{"formula": "cubic Si(111)/orthorhombic Ca2SnO4(010)", "xc": "r2SCAN+rVV10 with HSE06 band edges", "valence offset (film less substrate) [eV]": 2.68, "conduction offset (film less substrate) [eV]": -0.682}
{"formula": "rock-salt MgO(100)/rhombohedral Cs2O(0001), lattice match 2", "xc": "r2SCAN+rVV10 with HSE06 band edges", "valence offset (film less substrate) [eV]": -3.75, "conduction offset (film less substrate) [eV]": 0.673}